When Ta at the Σ9 (221)[1-10] symmetric tilt boundary in face-centred cubic Cu (on Cu sites, solute coverage 5.21 atoms/nm²) is calculated with DFT-r2SCAN (remark: the solute changed the boundary's structure), the minimum Ta-Ta distance is 2.53 Å, the minimum Ta-Cu distance is 2.75 Å, the Bader charge of the Ta solute is 0.85 e and the normal expansion relative to the clean grain boundary is 0.21 Å.